DFT results

When the etch step (*Ge)2Si(OH)2 + H2O(g) → (*Ge)Si(OH)3 + *GeH (H2O breaking the Si-Ge back bond; once the site has reacted with 1 H2O) on (2×1)-reconstructed Si₀.₅Ge₀.₅(100) surface with each dimer atom terminated by one hydrogen atom (at the Si that starts bonded to O at 1.64, O at 1.65, Ge at 2.38 and Ge at 2.39 Å, whose 2.38 Å bond breaks, 1.22 nm² cell) is calculated with HSE06-D3(BJ)//r²SCAN+rVV10 with a ωB97M-V cluster correction (remark: r2SCAN+rVV10 missed its lab check on barriers; one random arrangement of the alloy), the Ea (from the adsorbed state) is 1.15 eV, the E(TS) − E(separated reactants) is 0.71 eV and the activation energy of the reverse reaction is 1.49 eV. When the reaction Mo(NMe2)4 → Mo(NMe2)3* + NMe2* (Mo(NMe2)4 = tetrakis(dimethylamido)molybdenum) on clean tungsten (110) surface (1.13 nm² cell) is calculated with RPBE//r²SCAN+rVV10 (remark: r2SCAN+rVV10 missed its lab check on barriers; a higher saddle may lie on the way; a lower, reacted state exists; other bonds change too; the adsorbed molecule has a nearly broken bond), the activation barrier relative to the adsorbed state is -0.04 eV. We ran ωB97M-V//r²SCAN+rVV10 on the reaction OH* + Hacac → acac* + H2O (Hacac = acetylacetone (enol)) on amorphous Ta₂O₅ surface with an OH density of 4.7 nm⁻² (1.27 nm² cell) (remark: r2SCAN+rVV10 missed its lab check on barriers; one patch of a glass that a learned potential made; the slab has a lower form) and found that its activation barrier relative to the adsorbed state is 0.39 eV and its apparent barrier (transition state vs. separated reactants) is -1.05 eV. We ran rev-vdW-DF2//r²SCAN+rVV10 on the reaction CH3S* + H* → MeSH at a full inhibitor layer of methanethiol (bound by MeSH + OH* → CH3S* + H2O; 3.3 per nm²) on amorphous HfO₂ surface with an OH density of 6.7 nm⁻² (1.19 nm² cell) (remark: r2SCAN+rVV10 missed its lab check on layers' densities and losses; an unconfirmed saddle; one patch of a glass that a learned potential made) and found that its activation energy Ea is 0.72 eV. We ran r²SCAN on r²SCAN+rVV10 geometries on the reaction P-O + H2O → P-OH + H-O of one molecule with one P-O bond in borophosphosilicate glass with three B and two P to 14 Si (modelled as Si28B6P4O75) (at one 1.56 Å bond picked as typical, with the attacked P bonded to 4 O, and the leaving O to 1 P and 1 Si at an angle of 151° to the bond) (remark: barely checked against measurements; the glass is a bond-switching model; other bonds change too; probably about 0.2 eV too low, to judge by coupled cluster on molecules; the highest of 2 saddles; the H passes by way of another atom; includes the molecule's move from another atom, where it may react more easily; a higher saddle may lie on the way) and found that its ETS − E(lowest state of the molecule beside the bond) is 2.19 eV. We ran optB88-vdW//r²SCAN+rVV10 on the reaction Si-H* + Ru(tmm)(CO)3 → Si-Ru(CO)3(tmm·H)* (Ru(tmm)(CO)3 = tricarbonyl(trimethylenemethane)ruthenium) on (101) surface of α-cristobalite SiO₂ with 4.9 Si–H bonds per nm² (1.63 nm² cell) (remark: r2SCAN+rVV10 missed its lab check on barriers) and found that its activation barrier relative to the adsorbed state is 2.57 eV and its apparent barrier (transition state vs. separated reactants) is 2.02 eV. We ran r²SCAN+rVV10 on the reaction aniline → C6H6N* + H* (by C-H scission) on clean ruthenium (101̄0) surface (0.92 nm² cell) (remark: this method missed its lab check on barriers; r2SCAN+rVV10's magnetism here may be an artefact) and found that its activation barrier relative to the adsorbed state is 0.29 eV and its apparent barrier (transition state vs. separated reactants) is -2.87 eV. We ran RPBE//r²SCAN+rVV10 on the reaction H* + H* → H2(g) (recombinative desorption) at the two atoms of one dimer (Ge-H and Ge-H) on otherwise bare Si₀.₇₅Ge₀.₂₅(001)-2×1 surface, biaxially strained by −1.0% to match the in-plane lattice of Si (2.36 nm² cell) (remark: r2SCAN+rVV10 missed its lab check on barriers; a higher saddle may lie on the way; one random arrangement of the alloy; other bonds change too; the surface rearranged as it relaxed) and found that its barrier height is 1.78 eV and its reverse activation barrier measured from the adsorbed final state is 1.01 eV.